First-principles data

Within r2SCAN+rVV10, CsICl4 (C2/c) is found to have a mass per unit volume of 3.40 g cm⁻³, a ΔE vs. competing phases of -49 meV/atom and an atomization energy per atom of 2.35 eV atom⁻¹. Experiment gives CsICl4 (phase not stated) a density of 3.374 g/cm³ (263 K). B2OS2 (C2/c) was studied in r2SCAN+rVV10, where its volume equals 18.0 Å^3/atom. Within r2SCAN meta-GGA, PaB6 (Pm-3m) is found to have a magnetic moment per atom of 0.00 μB per atom. Ra<sub>3</sub>PbO (Pm-3m, No. 221) was studied in r2SCAN meta-GGA, where its mass per unit volume equals 8.18 g cm⁻³, its ΔE vs. competing phases equals -34 meV/atom, its atomization energy per atom equals 3.42 eV atom⁻¹ and its D(E<sub>F</sub>) equals 0.02 per eV per atom.